Crystal & Case & Theory & Remark & Result \\
\hline
low-density amorphous SiO2 network & reaction Si-O + HCl → Si-Cl + H-O of one molecule with one Si-O bond, at one 1.64 Å bond picked for a low product, with the attacked Si bonded to 4 O, and the leaving O to 2 Si at an angle of 134° to the bond, with the molecule beside it, before it reacts & r²SCAN+rVV10 & the glass is a bond-switching model & net charge on the attacked Si by Bader partitioning 3.27 e; leaving O Bader charge -1.63 e; Bader charge on the Cl atom of the molecule -0.32 e; AIM charge on the hydrogen atom being transferred 0.32 e \\
(100) silicon with a 2×1 dimer reconstruction and every dimer atom singly F-terminated & etch step (*Si)2(*SiF)SiF + NF3(g) → (*Si)(*SiF)SiF2 + *Si(NF2) (NF3 breaking the Si-Si back bond), 1.18 nm² cell & r²SCAN+rVV10 & other bonds change too & newly formed Si–F bond distance in the product state 1.60 angstrom; newly formed Si–N bond distance in the product state 1.91 angstrom \\